1. In4PAsSb2 (space group Pmm2), (001) biaxial strain, ε = +1%: HSE03 theoretical energy band gap 0.17 eV